[N12] W2MoVS8 (space group No. 44), neutral Vac(S) (site 4 of 4), 24-site supercell: density of states within about 0.4 eV of the Fermi level = 0.298 states/eV per atom, spin polarisation near the Fermi level = -1.37 %, net spin moment of the cell = 0.499 μB, largest spin moment on one atom = 0.228 μB
[HISS] Ta3Nb2W5 (space group No. 10): density of states within about 0.4 eV of the Fermi level = 0.658 states/eV per atom
[DFT-HSE06] Hf3Ti7Ga3Sb3 (space group No. 189), As(Sb), 1/6 substitution: density of states within about 0.4 eV of the Fermi level = 0.444 states/eV per atom
[r²SCAN+D3(BJ)] Hf3Te2 (space group No. 139), Gd(Hf) (10-fold site), 1/15 substitution: density of states within about 0.4 eV of the Fermi level = 0.567 states/eV per atom, spin polarisation near the Fermi level = -2.54 %, net spin moment of the cell = 7.091 μB, largest spin moment on one atom = 7.305 μB
[r²SCAN+rVV10] TiMnIr2Co2Al2 (space group No. 115), neutral Co(Ti), 32-site supercell: density of states within about 0.4 eV of the Fermi level = 0.257 states/eV per atom, spin polarisation near the Fermi level = 42.87 %, net spin moment of the cell = 25 μB, largest spin moment on one atom = 3.513 μB
[DFT-PBEsol] TaCo2 (space group No. 227), Sc(Ta), 1/8 substitution: density of states within about 0.4 eV of the Fermi level = 1.359 states/eV per atom, spin polarisation near the Fermi level = -13.44 %, largest spin moment on one atom = 0.394 μB
[DFT-r2SCAN] Au5Ag4In2 (space group No. 55), neutral Au(In), 44-site supercell: density of states within about 0.4 eV of the Fermi level = 0.276 states/eV per atom
[rev-vdW-DF2] CsCl-type LaIn, neutral V(La), 32-site supercell: density of states within about 0.4 eV of the Fermi level = 0.823 states/eV per atom
[DFT-PBEsol] YSi2 (space group P6/mmm), As substituting for Si, 6.25% As: density of states within about 0.4 eV of the Fermi level = 0.500 states/eV per atom
[GAM] Ca2IrNi4Sb3 (space group No. 21), Ge(Sb) (4-fold site), 1/9 substitution (remark: doubtful: it relaxed to a cell whose proportions differ from the given one's by over 8%): density of states within about 0.4 eV of the Fermi level = 0.839 states/eV per atom
[r²SCAN+SOC] Ru6ZnSi5 (space group No. 12): density of states within about 0.4 eV of the Fermi level = 0.285 states/eV per atom
[DFT-PBEsol] Pd2NiAu (space group No. 123): density of states within about 0.4 eV of the Fermi level = 1.123 states/eV per atom, spin polarisation near the Fermi level = -50.01 %, largest spin moment on one atom = 0.860 μB
[DFT-PBEsol] Nb3CN2 (space group No. 155): density of states within about 0.4 eV of the Fermi level = 0.358 states/eV per atom
[DFT-HSE06] TaNb3Co6Cu2 (space group No. 8), neutral Ta(Nb) (next to 10 Co, 2 Cu, 3 Nb and 1 Ta), 36-site supercell: density of states within about 0.4 eV of the Fermi level = 0.667 states/eV per atom
[optB86b-vdW] TiV3Ru8Ni4 (space group No. 139): density of states within about 0.4 eV of the Fermi level = 0.877 states/eV per atom
[optPBE-vdW] Pd2AuBi4 (space group No. 166), neutral Pd(Au), 28-site supercell: density of states within about 0.4 eV of the Fermi level = 0.468 states/eV per atom
[DFT-r2SCAN] Fe3Al (space group Fm-3m), Co substituting for Fe (next to 8 Fe), 1 in 24: density of states within about 0.4 eV of the Fermi level = 0.753 states/eV per atom, spin polarisation near the Fermi level = -54.52 %, net spin moment of the cell = 58.89 μB, largest spin moment on one atom = 2.702 μB
[DFT-r2SCAN] Pt2Si (space group P31m), Ta substituting for Pt (11-fold site), 1 in 18: density of states within about 0.4 eV of the Fermi level = 0.268 states/eV per atom
[r²SCAN+rVV10] Mg2NiAl3 (space group P63/mmc), neutral Ni vacancy, 36-atom cell: density of states within about 0.4 eV of the Fermi level = 0.317 states/eV per atom
[DFT-r2SCAN] Hf3Si (space group No. 223): density of states within about 0.4 eV of the Fermi level = 1.010 states/eV per atom
[HISS] Sc5GeTe5 (space group No. 12): density of states within about 0.4 eV of the Fermi level = 0.237 states/eV per atom
[DFT-PBEsol] V7Zn (space group R-3m): density of states within about 0.4 eV of the Fermi level = 1.190 states/eV per atom
[DFT-r2SCAN] TiIrGe (space group No. 62), neutral V(Ti), 24-site supercell: density of states within about 0.4 eV of the Fermi level = 0.541 states/eV per atom
[DFT-HSE06] Zr2CuAl5 (space group No. 55), Ta(Zr), 1/8 substitution: density of states within about 0.4 eV of the Fermi level = 0.214 states/eV per atom